Simulation summary

Crystal & Symmetry & Theory & Result \\
\hline
Ca$_3$Ni$_8$Cd & R$\bar{3}$m, no. 166 & a learned potential, on a structure that the potential relaxed and DFT didn't & V$_{MLIP}$ (MLIP-relaxed geometry, not DFT-relaxed) 15.44 A^3/atom; ΔE$_f$ with both energy and relaxation from an ML potential instead of DFT -0.111 eV atom⁻¹; energy relative to competing phases from a machine-learning potential, on a geometry optimized with the potential but not with DFT 30 meV atom⁻¹ \\
LaPt3Ge2 & P6/mmm & r2SCAN & formation energy from the elements -0.75 eV atom⁻¹ \\
Co4Zn3Ge3 & P-3m1 & r2SCAN & theoretical E$_{gap}$ 0.00 eV \\
K3IrCl6 & P-31c & r2SCAN & total magnetic moment per atom 0.00 Bohr magnetons per atom \\